First-principles data

Nb_2 cluster on TiN(111) with NH at 100% of the next-layer N sites, lowest-energy non-flat-lying structure | r2SCAN+rVV10 (remark: an idealized termination) | shortest Nb-Nb internuclear distance in the cluster: 2.35 Å | shortest interatomic distance to N in the surface: 2.06 Å | Bader charge transfer from the cluster to the support (positive when the cluster loses electrons): 0.97 e | m_s of the cluster (Hirshfeld, net): 1.8 μ_B | adhesion energy from a single-point free-cluster reference at the supported geometry (positive if bound): 3.92 eV
single gallium atom on the (0001) face of ruthenium | transition-state theory on PBEsol with r2SCAN+rVV10's prefactor (remark: the same calculation in r2SCAN+rVV10 missed its lab check on barriers) | adatom hop rate per path along the easy diffusion direction at 25 °C: 6e+09 s⁻¹ | adatom hop rate per path along the easy diffusion direction at 100 °C: 2e+10 s⁻¹ | adatom hop rate per path along the easy diffusion direction at 250 °C: 7.7e+10 s⁻¹
4-layer stack of MoSi2N4 in AbBcBbA BcCaCcB CaAbAaC BcCaCcB stacking, stacking order: bottom → top, anions: uppercase | LDA (remark: not checked against measurements) | mean on-site electrostatic potential of layer 2 with respect to that of layer 1 (layers labeled from the bottom): 136.8 mV | mean on-site electrostatic potential of layer 3 with respect to that of layer 2 (layers labeled from the bottom): 132.8 mV | mean on-site electrostatic potential of layer 4 with respect to that of layer 3 (layers labeled from the bottom): -133.2 mV
zinc-blende GaP, interstitial gallium (Ga_i), net magnetization 1 μB (q = 0), 0 μB (q = -1) | r2SCAN (remark: one charge is never the lowest (negative U); from an extrapolated curve; such barriers missed their lab check, and real ones can be far lower) | classical electron-capture energy barrier from the crossing of the configuration-coordinate curves, initial charge 0: 0.04 eV
the transition state in the aqueous cleavage of the Si-Si bond of SiH3-SiH3 (a cluster model of silicon) by HF, 1 further explicit water, etchant at 1 mol/L, direct path with no adduct; at this point: Si-F forms, Si-Si breaks and 2 H transfers | ωB97M-V/SMD//B3LYP-D4 (remark: a structure keeps a stray imaginary mode) | WBI(Si–Si_leaving): 0.74 | IAO net charge q(Si) of the central atom: 0.76 e | q_IAO(leaving Si): 0.08 e | forming-bond Si–F Wiberg index: 0.38
(10-10)-oriented GaN with one Ga–NH2 bond per surface Ga and one N–H bond per surface N, etch step *Ga + *NH2 + HCl(g) → *Ga-Cl + NH3(g) (HCl turning NH2 into NH3; once the site has reacted with 1 HCl), simulation cell of 0.99 nm² | r2SCAN+rVV10 (remark: includes the relief of any strain from the step before; other bonds change too) | ZPE contribution to the overall reaction energy (reactants and products both separated): 0.00 eV
tetragonal ZrO2:Ca,W (P42/nmc, 3.12% Ca and 3.12% W relative to all cations), zero external stress, random alloy modelled by one Zr30CaWO64 SQS | HSE06 (remark: not checked against measurements) | theoretical band gap (counting any defect levels): 4.68 eV
(0001)-oriented beta-Si3N4 with surface concentrations of 6.0 NH2/nm2 and 6.0 NH/nm2, reaction N-H* + SiH2Me2 → N-SiHMe2* + H2 (first ligand exchange), in-plane supercell area of 1.50 nm² | HSE06-D3(BJ)//r2SCAN+rVV10 with a CCSD(T) cluster correction (remark: not checked against measurements) | E_ads before reaction (negative = bound): -0.39 eV | reaction energy from separated reactants to separated products: -0.81 eV | relative energy of the adsorbed product state before desorption (separated reactants = 0): -0.88 eV | gaseous product desorption energy: 0.07 eV
La2Si2O7 in the amorphous state, reaction Si-O + HCl → Si-Cl + H-O of one molecule with one Si-O bond, at one 1.6 Å bond of the attacked SiO4 unit, selected for low transition-state energy, the leaving O bound to 1 Si and 2 La at 95° and 116° from the bond | rev-vdW-DF2 on r2SCAN+rVV10 geometries (remark: the same calculation in r2SCAN+rVV10 missed its lab check on reaction energies; a learned potential made the glass; other bonds change too; the search is unsure in glasses with a metal; the molecule falls apart with no barrier; the attacked bond doesn't fully break) | energy of the product minus that of the free molecule plus the empty glass: 0.48 eV
baddeleyite-type HfO2, lutetium–vacancy defect pair (LuHf–VO), charge +1, on the O site with 3 Hf at 2.04 to 2.14 Å, atom: Hf with 6 O at 2.02 to 2.15 Å, 2.3 Å from the defect | r2SCAN ΔSCF (remark: such values missed their lab check, which had only other elements; the frozen core may make Hf's shifts 10 to 20% too large) | ΔE_B(Hf 4f) relative to the perfect crystal: 0.42 eV | initial-state contribution to the Hf 4f core-level shift relative to the perfect crystal: 0.40 eV | final-state contribution to the Hf 4f core-level shift relative to the perfect crystal: 0.02 eV
hydroxylated α-Al2O3(0001), with 15.3 bridging OH per nm², band of the Si-N stretch of N bonded to two C and Si (one mode per cell) at the reacting site before the step O-H* + O-SiMe2(NMe2)* → (O)2SiMe2* + HNMe2 (earlier: SiMe2(NMe2)2 binds at O-H and loses NMe2 as HNMe2), 1.4 nm² cell | PBEsol | average length of the stretching bonds: 1.774 Å
amorphous In-Ga oxide (In:Ga = 2:1), O atom (bonded to 3 In and 1 Ga; 3.93 Å from the defect) at an O vacancy (charge 0; the missing O was bonded to 2 In and 1 Ga; nearest metals In at 1.7 Å, In at 1.9 Å, Ga at 2.0 Å, In at 3.6 Å and In at 3.8 Å) | LAK on r2SCAN geometries (remark: such values missed their lab check; a learned potential made the glass) | ¹⁷O quadrupole coupling constant (C_Q): 1.99 MHz
indium impurity at the CSL Σ9 (114)[1-10] symmetric tilt boundary in fcc copper, solute coverage of one atom per 1.08 nm² | PBEsol (remark: only its sign in r2SCAN was checked against measurements) | solute-induced change in the work of separation per solute atom in the Rice-Wang model, solute staying where cleavage leaves it (negative = embrittling): -0.52 eV
NbB2 in P6/mmm, added Re atom, having taken the site of one B, which it pushed off | r2SCAN | Re magnetic moment: 0 μ_B | relaxation volume ΔV_rel: 26.5 Å^3 | nearest Re–B separation: 2.00 Å
F/AlN(0001) at θ = 0.75 F per surface Al, surface Al atom (bonded to 3 N and F; 1.8 Å below the adsorbate-free surface's top heavy atom) beside intact adsorbed ZrCl4, adsorbed at an areal density of 1.00/nm² | r2SCAN on r2SCAN+rVV10 geometries (remark: the slab has an unscreened polarization field; a bond of the surface opens) | ground-state Bader charge of Al: 2.43 e | final-state Bader charge of Al, including the core-hole charge: 2.69 e
amorphous indium zinc oxide with an atomic In:Zn ratio of 1:2, In atom (neighbours O at 2.11, 2.11, 2.14, 2.15 and 2.28 Å; nearest metal Zn at 3.05 Å; 2.43 Å from the defect) at an O vacancy (charge +2; the missing O was bonded to 2 In and 2 Zn; nearest metals In at 2.4 Å, In at 2.4 Å, Zn at 2.5 Å, Zn at 2.5 Å and Zn at 2.8 Å) | LAK ΔSCF on r2SCAN geometries (remark: not checked against measurements; a learned potential made the glass; includes a lasting rearrangement of the glass; without the cell's charged background, about 0.2 eV higher per unit of positive charge) | In 3d core-level binding energy shift relative to the In average in the defect-free film: 0.37 eV